DFT results

IPPd2Sb2 (space group P21, monoclinic)
functional: LAK
remark: doubtful: it includes the strain energy of another functional's geometry
formation energy per atom: -0.1 eV per atom

YScAl2O6 (space group P-3m1)
functional: GGA-PBE
harmonic mean of the directional hole effective masses: 1.198 m_e
Voigt–Reuss–Hill shear modulus: 90.82 GPa
Young's modulus (Voigt–Reuss–Hill average): 233.6 GPa
elastic constant C11: 274.2 GPa
elastic constant C12: 122.0 GPa

HfW3S4O4 (space group Cmmm)
functional: GGA-PBE
density of states N(E) averaged over approximately EF ± 0.4 eV: 0.403 states/eV per atom

AlGaInSb3 (space group P3m1, trigonal), under uniaxial strain of +1.5% in the [1-100] direction
functional: r²SCAN
ΔE vs. the undeformed cell: 1.639 meV per atom
uniaxial stress (tension positive): 1.125 GPa